First-principles data

formula	case	method	remark	result
bare amorphous HfO2	tetrakis(tert-butoxo)hafnium adsorbed, 1.19 nm² cell	r²SCAN+rVV10	crowded by its periodic images; one patch of a glass that a learned potential made	E_ads of the molecule (negative = bound) -3.72 eV
bare cubic TaN(100), distorted	reaction Hf(NMe2)4 → C8H23HfN4* + H* (by C-H scission, on the surface's metal atoms; Hf(NMe2)4 = tetrakis(dimethylamido)hafnium) at a full inhibitor layer of bis(dimethylamino)dimethylsilane (bound by SiMe2(NMe2)2 → SiC4H12N* + C2H6N*; 1.3 per nm²), less one molecule per cell,, 1.54 nm² cell, gas at 10 Pa	transition-state theory on r²SCAN+rVV10	not checked against measurements; its electronic state is in doubt; the ideal slab's distortion is peculiar to this cell; with estimated vibrations	base-10 logarithm of the reactive sticking coefficient, 250 °C 0.0
clean TiN(100) surface	reaction C4H9S* → C4H9* + S* at a full inhibitor layer of butanethiol (bound by BuSH → C4H9S* + ½ H2; 5.6 per nm²), 1.78 nm² cell	transition-state theory on rev-vdW-DF2//r²SCAN+rVV10	r2SCAN+rVV10 missed its lab check on layers' densities and losses; the loss may only thin the layer; the product can fall back, so it assumes a further step that takes 1 s; the products may lie far above their lowest places; with estimated vibrations	log10(r_net / s⁻¹) per site at 150 °C, competing reactions neglected -25.9; log10(r_net / s⁻¹) per site at 250 °C, competing reactions neglected -20.9
bare Ru(0001) surface	reaction [C6H12BO2]* + Ru(tmm)(CO)3 → [C6H12BO2]Ru(tmm)(CO)2* + CO (Ru(tmm)(CO)3 = tricarbonyl(trimethylenemethane)ruthenium) at a full inhibitor layer of pinacolborane (bound by HBpin → BC6H12O2* + ½ H2; 2.5 per nm²), 1.57 nm² cell	r²SCAN+rVV10	not checked against measurements; a structure isn't fully relaxed; from a constrained structure, not a true saddle	transition-state energy relative to the separated reactants 2.79 eV; activation barrier relative to the adsorbed state 3.29 eV
bare W(110) surface	reaction MoCl5 → MoCl4* + Cl* at a full inhibitor layer of octylphosphonic acid (bound by OctPO3H2 → PC8H18O3* + ½ H2; 5.4 per nm²), 1.48 nm² cell, gas at 10 Pa	transition-state theory on r²SCAN+rVV10	not checked against measurements; an inhibitor lifts off the surface, over an unknown barrier; each molecule is taken to wait as the bound ion; from a constrained structure, not a true saddle; includes a rearrangement of the surface; the adsorbed precursor is ionized, so this holds only at about one per cell; the inhibitors move aside, over an unknown barrier; the top may be a constrained point on the way into the layer; with estimated vibrations	Arrhenius E_a of the reaction from the adsorbed state at 400 °C 2.19 eV; log10 of the frequency factor for reaction of the adsorbed molecule in s⁻¹ at 400 °C 11.4; log10 of the rate constant from the adsorbed state in s⁻¹ at 400 °C -5.0
bare Cu(111) surface	reaction Hf(NMe2)4 → C8H23HfN4* + H* (by C-H scission; Hf(NMe2)4 = tetrakis(dimethylamido)hafnium) at a full inhibitor layer of octylphosphonic acid (bound by OctPO3H2 → PC8H18O3* + ½ H2; 5.4 per nm²), less one molecule per cell,, 1.48 nm² cell	rev-vdW-DF2//r²SCAN+rVV10	not checked against measurements; from a constrained structure, not a true saddle; the inhibitors move aside, over an unknown barrier; the reference layer relaxed to a lower form	transition-state energy relative to the separated reactants 4.64 eV; activation barrier relative to the adsorbed state 5.08 eV
ZnO(0001) (wurtzite, hydroxylated, bridging OH 5.6/nm²)	MoCl5 adsorbed on a full inhibitor layer of (dimethylamino)trimethylsilane (bound by SiMe3(NMe2) + H* → SiC3H9* + C2H7N; 2.8 per nm²), 1.44 nm² cell, gas at 10 Pa	transition-state theory on r²SCAN+rVV10	not checked against measurements; the polar slab has an unscreened field; with estimated vibrations	lg θ_eq for molecular adsorption at 400 °C, with no reactions considered -10.0
amorphous TiO₂ (4.1 OH per nm²) with Mo(NMe2)4 chemisorbed at a surface O-H site as O-Mo(NMe2)3* after loss of one dimethylamine molecule	reaction Mo(NMe2)3* + H2 → MoH(NMe2)2* + HNMe2, 1.46 nm² cell	optB88-vdW//r²SCAN+rVV10	not checked against measurements; one patch of a glass that a learned potential made; the precursor's own reaction is doubtful	ΔE, separated reactants → adsorbed products 0.03 eV; overall energy change from isolated reactants to isolated products (with annealing of the surface) 1.08 eV
amorphous Al2O3 with 7.2 OH per nm²	WOCl4 adsorbed on a full inhibitor layer of (dimethylamino)trimethylsilane (bound by SiMe3(NMe2) + H* → SiC3H9* + C2H7N; 2.7 per nm²), 1.11 nm² cell, gas at 10 Pa	transition-state theory on r²SCAN+rVV10	not checked against measurements; one patch of a glass that a learned potential made; the slab has a lower form; with estimated vibrations	lg θ_eq for molecular adsorption at 400 °C, with no reactions considered -8.5
dimerized Si(100)-(2×1) surface saturated with one H atom per dimer atom	reaction Si-H* + Ru(tmm)(CO)3 → Si-Ru(CO)3(tmm·H)* (Ru(tmm)(CO)3 = tricarbonyl(trimethylenemethane)ruthenium), 1.18 nm² cell	rev-vdW-DF2//r²SCAN+rVV10	not checked against measurements	energy of the adsorbed products relative to the separated reactants, with surface annealing -1.38 eV
bare Mo(110) surface	reaction [C5H14NSi]* + Ta(NtBu)(NMe2)3 → NMe2* + [C5H14NSi]Ta(NtBu)(NMe2)2* (Ta(NtBu)(NMe2)3 = (tert-butylimido)tris(dimethylamido)tantalum) at a full inhibitor layer of (dimethylamino)trimethylsilane (bound by SiMe3(NMe2) → SiC5H14N* + ½ H2; 2.0 per nm²), 1.54 nm² cell	optB88-vdW//r²SCAN+rVV10	not checked against measurements	ΔE, separated reactants → adsorbed products -0.03 eV
amorphous SiO₂ with 4.1 OH per nm² after the reaction O-H* + CoCp2 → O-Co(C₅H₅)* + CpH	reaction Co(C5H5)* + H2 → CoH(C5H5)* + H* (with that H on an atom that held the fragment), 1.45 nm² cell	HSE06-D3(BJ)//r²SCAN+rVV10	not checked against measurements; one patch of a glass that a learned potential made; the precursor's own reaction is doubtful; the slab has a lower form	ΔE, separated reactants → adsorbed products 0.67 eV
amorphous MoO3 with 4.1 OH per nm² (a model of molybdenum's native oxide)	reaction Ru(tmm)(CO)3 → Ru(tmm)(CO)2* + CO (Ru(tmm)(CO)3 = tricarbonyl(trimethylenemethane)ruthenium) at a full inhibitor layer of aniline (bound by aniline + OH* → C6H6N* + H2O; 2.7 per nm²), 1.46 nm² cell	rev-vdW-DF2//r²SCAN+rVV10	not checked against measurements; one patch of a glass that a learned potential made	ΔE, separated reactants → adsorbed products 0.64 eV
clean TiC(100) surface	reaction MoOCl4 → MoCl4* + O*, 1.21 nm² cell	optB88-vdW//r²SCAN+rVV10	r2SCAN+rVV10 missed its lab check on barriers	activation barrier relative to the adsorbed state 1.70 eV; transition-state energy relative to the separated reactants -1.97 eV
wurtzite CoO(0001) with 5.7 bridging OH per nm² (a model of cobalt's native oxide)	reaction Ru(EtCp)2 → C14H17Ru* + H* (by C-H scission, and then H2O leaves to the gas; Ru(EtCp)2 = bis(ethylcyclopentadienyl)ruthenium) at a full inhibitor layer of (dimethylamino)trimethylsilane (bound by SiMe3(NMe2) + H* → SiC3H9* + C2H7N; 2.8 per nm²), less one molecule per cell,, 1.40 nm² cell	r²SCAN+rVV10	-	Bader charge on the reacting Co atom in the transition state 1.22 e; Bader charge on the reacting O atom in the transition state -1.23 e; Bader charge on the reacting C atom in the transition state -0.43 e; Bader charge on the reacting H atom in the transition state 0.47 e